First-principles data

According to rigid-ion Morse (force field), Ge1 O4 Sn1 (space group P2$_{1}$/c) ((001)-plane biaxial strain: +0.8%) has a softest optical mode frequency at q = 0 (negative if unstable) of 154.4 cm^-1.
According to DFT-PBEsol, La1 O4 Sc1 Sr1 (space group I4mm) has a softest optical mode frequency at q = 0 (negative if unstable) of -70.74 cm^-1, an average high-frequency dielectric constant of 4.700, a n$_{∞}$ (orientational average) of 2.168 and an optical anisotropy Δn (n$_{e}$ − n$_{o}$) of 0.036.
At the MACE-MPA-0 (machine-learned potential) level, NaTlCl3 (space group Fm-3m) shows a softest optical mode frequency at q = 0 (negative if unstable) of -111.6 cm^-1.
According to PET-OMAD-S (machine-learned potential), S1 Te1 Zn2 (space group P-4m2) ((110)-plane biaxial strain: -1.5%) has a softest optical mode frequency at q = 0 (negative if unstable) of 65.25 cm^-1.
At the PET-MAD-S 1.6+D3(BJ) (machine-learned potential) level, Sb4SeTe5 (space group C2/m) shows a softest optical mode frequency at q = 0 (negative if unstable) of 38.44 cm^-1.
According to optB88-vdW, β-MoSi$_{2}$ (space group P6$_{2}$22) has a softest optical mode frequency at q = 0 (negative if unstable) of 193.1 cm^-1.
According to PET-OMat-S (machine-learned potential), Al1 Ga1 N3 Sc1 (space group I4mm) has a softest optical mode frequency at q = 0 (negative if unstable) of 98.56 cm^-1.
According to DFT-PBE, Hf1 Nb1 O4 (space group P-4m2) has a softest optical mode frequency at q = 0 (negative if unstable) of -70.01 cm^-1.
At the PET-OMat-S (machine-learned potential) level, CuInSe2 (space group R3m) shows a softest optical mode frequency at q = 0 (negative if unstable) of 36.20 cm^-1.
As measured, unstrained RbCl (rock-salt, Fm-3m) has an electronic permittivity of 2.18 (300 K). At the DFT-PBEsol level, rock salt RbCl (space group Fm-3m) (under biaxial strain of +3% in the (001) plane, other dimensions fixed) shows a softest optical mode frequency at q = 0 (negative if unstable) of 87.09 cm^-1 and an average high-frequency dielectric constant of 2.326.
At the EAM (force field) level, B2 MgAg (space group Pm-3m) ((111)-plane biaxial strain: +0.75%) shows a softest optical mode frequency at q = 0 (negative if unstable) of 227.0 cm^-1.
According to DFT-PBEsol, MgZr2As3Cl (space group P4/mmm) has a softest optical mode frequency at q = 0 (negative if unstable) of 47.66 cm^-1.